Q: What does WC give for Y3PdNiCuAl3 (P-6, No. 174)?
A: The calculated electronic band gap is 0.0 eV.

Q: What does DFT (PBEsol) give for Ni12In2AlGa (I4/mmm, No. 139)?
A: The mean atomic volume is 12 Å^3/atom.

Q: What does DFT (PBEsol) give for Mn2C (Pnnm, No. 58)?
A: The formation energy from the elements is -0.1 eV/atom.

Task: estimate the DFT (PBEsol) result for Cr3NiP4 (P-1, No. 2) (remark: not the ground state).
Answer: formation energy from the elements -0.6 eV/atom

Experimentally, unstrained MgCu2SiS4 (orthorhombic, Pmn21) has a band gap of 3.2 eV.
Q: What does r2SCAN meta-GGA give for wurtzite-stannite MgCu2SiS4 (+1% biaxial strain in the (001) plane, other dimensions held)?
A: The calculated electronic band gap is 2.1 eV.

Q: What does MVS give for LaPdAuSn2 (P4/nmm, No. 129)?
A: The density of states within about 0.2 eV of the Fermi energy is 0.369 states/eV per atom.

Task: estimate the SCAN result for Ba2SeH2 (I4/mmm, No. 139) (remark: doubtful).
Answer: harmonic mean of the directional hole effective masses 2.493 mₑ

Q: What does DFT (PBEsol) give for VMnAl2 (P4/mmm) (+3% biaxial strain in the (001) plane, other dimensions held)?
A: The total magnetic moment per atom is 0.6 μB/atom.